First-principles data

r2SCAN meta-GGA gives BePbZn<sub>2</sub>S<sub>4</sub> (No. 121) a harmonic average of the effective mass of holes over crystal directions of 0.532 m₀.
CHGNet 0.3.0 (machine-learned potential) predicts that Cu2In (Cmcm) has a lowest ω<sub>opt</sub>(Γ) (< 0 if imaginary) of 36.96 cm⁻¹.